First-principles data

With r2SCAN+rVV10, we obtain for LaBiO2 in R-3m, #166 a ρ_calc of 7.80 g/cm3, an energy above the convex hull of competing phases of 54 meV/atom, a cohesive energy per atom of 5.70 eV/atom and a total DOS at the Fermi energy of 0.05 per eV per atom.